r2SCAN on r2SCAN+rVV10 geometries predicts that a surface Cu atom (bonded to 9 Cu, and to C of the adsorbate; 0.1 Å above the adsorbate-free surface's top heavy atom; one of 3 alike) beside the adsorbed product of the step Me* → CH2* + H* (earlier: Me is adsorbed alone) on clean (111) surface of copper (surface coverage 1.14 nm⁻²) (remark: the product may have lower forms) has a Bader charge of Cu (ground state) of 0.14 e, a Bader charge of Cu (with the core hole, counting its charge) of 0.63 e and a range of the initial-state Cu 2p3/2 shifts over the like atoms (highest less lowest) of 0.29 eV.